Calculated properties

Ge₃Te₈Ti in P2, no. 3; DFT-PBEsol (remark: doubtful: the cell and its end members may not have kept one structure); enthalpy of mixing ΔH_mix from the Pbcn end members GeTe₂ and TiTe₂ 19.91 meV per atom